Simulation summary

Ir(111), with a quarter layer of O in fcc hollows (2×2), surface Ir atom (bonded to O and 9 Ir, and to Cl of the adsorbate; 1.2 Å below the adsorbate-free surface's top heavy atom; one of 3 alike) beside reacted ClF3 (split into Cl (on Ir) and 3 × F (on Ir)), coverage 0.98 per nm² / r2SCAN ΔSCF on r2SCAN+rVV10 geometries (remark: its lab check passed, but had no case like this; other products may be lower) / binding energy E$_{b}$ of the iridium 4f7/2 level with respect to the Fermi energy after calibration to one experimental line 60.81 eV / Ir 4f7/2 chemical shift referenced to the substrate's own Ir 4f7/2 line 0.00 eV / initial-state term of ΔE$_{B}$(Ir 4f7/2) relative to the substrate line -0.03 eV / Ir 4f7/2 core-level shift from the substrate line (final-state part only) 0.03 eV